Computed values

PBEsol run on Na2LaTlI6 (R3), at 1 GPa finished: calculated smallest direct gap = 2.757 eV
r²SCAN run on Al2GaP3 (P3m1) finished: volume = 20 Å³ per atom
OFR2 run on Ga3Al2N4Sb (R3m) finished: formation energy = -0.8 eV per atom
HSE06 run on Rh3Nb (Pm-3m), +3% (110) biaxial strain (remark: without LO-TO splitting) finished: highest zone-center phonon frequency = 245 cm⁻¹